solid Gd(C13H28N3)3 (C13H28N3 has SMILES CC(C)N=C([N-]C(C)C)N(C(C)C)C(C)C), molecular crystal, P21/c symmetry, primitive-cell Z = 4, hypothetical structure with the Ce analogue as template / PBE0-D4//rev-vdW-DF2 (remark: the same calculation in rev-vdW-DF2 missed its lab check on differences between like compounds) / electronic sublimation energy (no vibrational corrections): 134.1 kJ mol⁻¹ / enthalpy of sublimation at 298 K, estimated as the static sublimation energy minus 2RT: 129.1 kJ mol⁻¹ / D4 London dispersion contribution to the sublimation energy (no vibrations): 184.7 kJ mol⁻¹